Calculations on the ionizing electron–Mn(SiH3)(CO)5 collision in the gas phase that yields the Mn(CO)5 cation, a neutral SiH3 fragment and 2 free electrons with r2SCAN-D4//ωB97X-D3(BJ) (remark: not checked against measurements; the double hybrid and the other functionals disagree) yield a thermodynamic threshold (T = 0 K) of 10.39 eV. With HSE06, we obtain for a near-interface carbon interstitial in Al$_{2}$O$_{3}$/4H-SiC(0001) (depth 4.4 Å in 4H-SiC, interface 1, (0001) Si-face 4H-SiC against Al$_{2}$O$_{3}$, 1 C + 2 Si coordinated (charge +2), 1 C + 3 Si coordinated (charge -2)) (remark: one site in one model; shallow levels aren't counted) a stable charge state at the VBM of 4H-SiC of 2 e and a stable charge q for a Fermi energy at the 4H-SiC conduction-band edge of -2 e. Calculations on W_Al at the CSL interface between NiAl(110) and bcc Ta(110) (interfacial solute density of one atom per 0.70 nm², 2:3 surface cells in coincidence at 0°, tantalum layer strained by 0.1% and 0.1%) with PBEsol (remark: not checked against measurements; an idealized interface, with no sites tried inside the Ta) yield a ΔE$_{seg}$ for the lowest-energy segregation site, bulk NiAl substitutional reference (negative = attractive) of -0.55 eV. Calculations on gaseous In(OEt)3 (name: triethoxoindium) with binary-encounter-Bethe (BEB) theory on Hartree-Fock orbitals with an ωB97M-V threshold (remark: this method missed its lab check) yield a peak value of the total electron ionisation cross-section Q$_{ion}$ of 24.9 Å². With r2SCAN+rVV10, we obtain for a surface Hf atom (bonded to 6 O, and to F of the adsorbate; 1.4 Å below the adsorbate-free surface's top heavy atom; one of 2 alike) beside intact adsorbed SiF4 on bare monoclinic HfO2(-111) (coverage 0.76 per nm²) (remark: at best metastable, as a reacted form is lower) a distance from Hf to its nearest bonded O neighbour of 2.09 Å, a maximum Hf–O bond length of 2.15 Å and a bond length between surface Hf and adsorbate F of 2.32 Å. With harmonic transition-state theory on optB88-vdW//rev-vdW-DF2, we obtain for the reaction NH3* + I* → NH2* + HI* on Mo(321) precovered with 6.3 I per nm² (1.11 nm² cell) (remark: the same calculation in rev-vdW-DF2 missed its lab check on clean surfaces' barriers; an adsorbed state may be short-lived) a log10 of the reverse rate constant in s⁻¹ at 300 °C, per site at unit coverages of 5.4. With r²SCAN, we obtain for a Zn atom (with a share of the trapped electrons; neighbours O at 1.85 and 2.10 Å; nearest metal Zn at 2.42 Å; 3.02 Å from the defect) at interstitial H (charge -1; as a hydroxyl; nearest metals Zn at 2.4 Å, Zn at 2.4 Å, In at 2.6 Å, Zn at 2.7 Å and In at 2.9 Å) in a-In-Zn-O (cation ratio In:Zn = 1:5) (remark: not checked against measurements; a learned potential made the glass; it may ionize in a larger cell; metals trap two of the electrons, and in HSE06 such forms are almost never as stable as charge +1; without the cell's charged background, about 0.2 eV higher per unit of positive charge; with the core hole its sign may differ) a Zn 1s binding energy shift in the initial-state approximation, relative to the Zn mean in the pristine film of 1.01 eV and an initial-state zinc 1s core-electron binding energy minus that of the same atom without the defect of 1.42 eV. Calculations on the {100}-microfaceted close-packed step (A step) on the (111) surface of cobalt (Co) (Fm$\bar{3}$m) (non-reconstructed (223) vicinal slab, 1 ML step height, 9.9 Å terrace width) with RPBE on rescaled PBEsol geometries (remark: such dipoles came out smaller than the few measured ones) yield a step dipole per period along the edge (positive values lower the work function) of 0.203 D.